Calculated properties

Calculations on Ni(iPr-amd)2 adsorbed on Ni/Si-terminated NiSi(111) precovered with 0.6 iPr-amd per nm² (1.54 nm² cell, iPr-amd: N,N'-diisopropylacetamidinate) with rev-vdW-DF2 (remark: the surface itself rearranges) yield a shortest bond from adsorbate Ni to surface Si of 2.30 Å, a shortest bond from adsorbate Ni to surface Ni of 2.42 Å, a shortest bond from adsorbate C to surface Si of 2.10 Å, a shortest bond from adsorbate N to surface Si of 1.81 Å, a longest C-C bond length within the adsorbate of 1.55 Å and a longest Ni-N bond length within the adsorbate of 2.02 Å.